Computed values

When a top Ba atom (originally bonded to 7 F) carrying 1 Me2amd (the surface has 1 F fewer; Me2amd = N,N'-dimethylacetamidinate) on BaF2(111) (1.48 nm² cell) is calculated with r²SCAN+rVV10, the Bader charge of the Ba atom is 1.69 e, the total Bader charge of the ligands is -0.82 e, the outward displacement of the Ba atom is 0.09 Å, the length of the Ba atom's shortest bond to the surface is 2.65 Å and the number of the Ba atom's remaining bonds to the surface is 6.
We ran r²SCAN on Ba on In's site in InAl3As4 [P-43m] (an ordered alloy) and found that its Bader charge of the Ba atom (defect charge +1) is 1.28 e and its Bader charge of the Ba atom (defect charge -1) is 1.29 e.